Pca2₁ HfO2 with Sc on 12.5% and Mo on 6.25% of the cation sites, cell and ions relaxed to zero stress, single Hf26Sc4Mo2O64 SQS cell, single-domain state, 1 along the long axis, 3 along P measured from the fluorite phase | PBEsol (remark: not checked against measurements) | piezoelectric stress coefficient e33 -1.57 C/m2 | piezoelectric stress coefficient e31 -2.23 C/m2 | piezoelectric stress coefficient e32 -1.69 C/m2 | piezoelectric stress coefficient e15 -0.41 C/m2 | piezoelectric stress coefficient e24 0.64 C/m2
Sr-doped polar orthorhombic (Pca2_1) HfO2 with Sr on 3.12% of cation sites, compensating vacancies on 1.56% and uncompensated vacancies on 1.56% of the O sites, cell and ions relaxed to zero stress, single Hf31SrO62 SQS cell, single-domain state, 1 along the long axis, 3 along P measured from the fluorite phase | r²SCAN+rVV10 (remark: not checked against measurements) | piezoelectric stress coefficient e33 -1.46 C/m2 | piezoelectric stress coefficient e31 -1.35 C/m2 | piezoelectric stress coefficient e32 -1.45 C/m2 | piezoelectric stress coefficient e15 -0.20 C/m2 | piezoelectric stress coefficient e24 0.59 C/m2
Pca2₁ ZrO2 with Al on 3.12% and V on 3.12% of the cation sites, cell and ions relaxed to zero stress, single Zr30AlVO64 SQS cell, single-domain state, 1 along the long axis, 3 along P measured from the fluorite phase | LDA (remark: not checked against measurements) | piezoelectric stress coefficient e33 -1.88 C/m2 | piezoelectric stress coefficient e31 -1.84 C/m2 | piezoelectric stress coefficient e32 -1.98 C/m2 | piezoelectric stress coefficient e15 -0.28 C/m2 | piezoelectric stress coefficient e24 1.00 C/m2
polar orthorhombic (Pca21) ZrO2 with S on 1.56% of the anion sites, stress-free, Zr32O63S cell, single domain, axis 1 the long one and 3 along the polarization as counted from fluorite | LDA (remark: not checked against measurements) | piezoelectric stress coefficient e33 -1.80 C/m2 | piezoelectric stress coefficient e31 -1.19 C/m2 | piezoelectric stress coefficient e32 -1.70 C/m2 | piezoelectric stress coefficient e15 -0.20 C/m2 | piezoelectric stress coefficient e24 0.77 C/m2